According to PBEsol, MgLu3O in Pm-3m, no. 221 ((111) in-plane biaxial strain of +3%, no out-of-plane cell relaxation) has a N(E) within ~0.2 eV of E_F of 0.566 states/eV per atom, an E_strain of 20.90 meV/atom and a mean in-plane stress (negative in compression) of 5.235 GPa. At the optB88-vdW level, Zr2HfN in Immm, no. 71 shows a N(E) within ~0.2 eV of E_F of 0.582 states/eV per atom and a mean Fermi speed of 3.678 10⁵ m/s. At the r2SCAN+SOC level, Ba2In3Sn in Cm, no. 8 (same cell size and shape as Sr2In3Sn) shows a N(E) within ~0.2 eV of E_F of 0.384 states/eV per atom. At the WC level, Hf2MnIr in Fm-3m, no. 225 shows a N(E) within ~0.2 eV of E_F of 0.282 states/eV per atom.